When the (211) surface of Cs2Zn3Sn2 (space group I213) is calculated with r²SCAN (remark: perhaps lowered by a distortion), the γ$_{surf}$ is 0.35 J m⁻².